Sn$_{13}$C in I$\bar{4}$m2, tetragonal, at 4 GPa by DFT-r2SCAN => mean density of states in a window of roughly ±0.4 eV centred on E$_{F}$ 0.169 states/eV per atom
NbMoWReSe$_{8}$ in Pmm2, orthorhombic, +1.5% biaxial strain in the (010) plane by GFN1-xTB (tight binding) => mean density of states in a window of roughly ±0.4 eV centred on E$_{F}$ 0.501 states/eV per atom, E$_{strained}$ − E$_{unstrained}$ 3.431 meV atom⁻¹, mean in-plane stress (negative in compression) 1.749 GPa
PuGe$_{3}$ in P4/mmm, tetragonal by DFT-r2SCAN => mean density of states in a window of roughly ±0.4 eV centred on E$_{F}$ 0.965 states/eV per atom, maximum site-projected spin moment 5.090 μ_B
pyrochlore Lu$_{2}$V$_{2}$O$_{7}$, no spin by DFT-PBEsol => mean density of states in a window of roughly ±0.4 eV centred on E$_{F}$ 0.868 states/eV per atom, energy difference E − E$_{FM}$ (reference initialized as FM) 175.5 meV per V atom
Ru$_{5}$Ni$_{2}$Sn$_{4}$ in P3m1, trigonal by DFT-PBEsol => mean density of states in a window of roughly ±0.4 eV centred on E$_{F}$ 0.873 states/eV per atom, spin polarization P close to the Fermi level -4.90 %, maximum site-projected spin moment 0.610 μ_B
Ba5YC6 in C2/m, -1.5% uniaxial strain along [010] by DFT-r2SCAN => mean density of states in a window of roughly ±0.4 eV centred on E$_{F}$ 1.086 states/eV per atom
Sr3Ru2O7 in I4/mmm, +3.6% shear strain between [110] and [001] by DFT-PBEsol => mean density of states in a window of roughly ±0.4 eV centred on E$_{F}$ 0.472 states/eV per atom, spin polarization P close to the Fermi level -14.25 %, maximum site-projected spin moment 0.995 μ_B, E$_{strained}$ − E$_{unstrained}$ 3.291 meV atom⁻¹, shear component of the stress tensor 2.287 GPa
Y$_{12}$TlSn$_{3}$ in P4/mmm, tetragonal by r2SCAN-L => mean density of states in a window of roughly ±0.4 eV centred on E$_{F}$ 1.350 states/eV per atom
TaTiSi4 in P2/c, -1.5% biaxial strain in the (100) plane by DFT-PBEsol => mean density of states in a window of roughly ±0.4 eV centred on E$_{F}$ 0.274 states/eV per atom, E$_{strained}$ − E$_{unstrained}$ 7.808 meV atom⁻¹, mean in-plane stress (negative in compression) -6.154 GPa
Ti$_{5}$CuNi$_{2}$ in P4$_{2}$/mmc, tetragonal by r2SCAN+rVV10 => mean density of states in a window of roughly ±0.4 eV centred on E$_{F}$ 1.449 states/eV per atom, ΔE relative to the I4/mmm configuration -2.712 meV atom⁻¹
CrMoP$_{2}$ in P$\bar{6}$m2, hexagonal, P-6m2 order with 19% unlike pairs by vdW-DF-cx => mean density of states in a window of roughly ±0.4 eV centred on E$_{F}$ 0.553 states/eV per atom
BaBi$_{4}$O$_{6}$Br$_{2}$ in I4/mmm, tetragonal by r2SCAN+D3(BJ) => mean density of states in a window of roughly ±0.4 eV centred on E$_{F}$ 0.155 states/eV per atom, Hill-averaged shear modulus G$_{H}$ 28.02 GPa, Hill-averaged Young's modulus 69.49 GPa, elastic stiffness constant C$_{11}$ 115.8 GPa, elastic stiffness constant C$_{12}$ 69.31 GPa, elastic stiffness constant C$_{13}$ 22.24 GPa
CoAg$_{4}$Al$_{3}$ in R3m, rhombohedral, spins ferromagnetic by DFT-PBEsol => mean density of states in a window of roughly ±0.4 eV centred on E$_{F}$ 0.430 states/eV per atom, spin polarization P close to the Fermi level -13.38 %, maximum site-projected spin moment 0.573 μ_B
Au$_{5}$Al in Pmmn, orthorhombic by DFT-HSE06 (remark: doubtful) => mean density of states in a window of roughly ±0.4 eV centred on E$_{F}$ 0.221 states/eV per atom
YPt$_{2}$Ge$_{2}$ in I4/mmm, tetragonal by DFT-HSE06 => mean density of states in a window of roughly ±0.4 eV centred on E$_{F}$ 0.414 states/eV per atom
BaLuP$_{2}$O$_{8}$ in P$\bar{3}$m1, trigonal, -2% biaxial strain in the (0001) plane by optB86b-vdW => mean density of states in a window of roughly ±0.4 eV centred on E$_{F}$ 0.753 states/eV per atom